First-principles data

Sc2In2AlN5 (space group R-3m) by HSE06 => theoretical maximum gap around the Fermi energy 2.571 eV, theoretical energy gap between occupied and unoccupied states 2.571 eV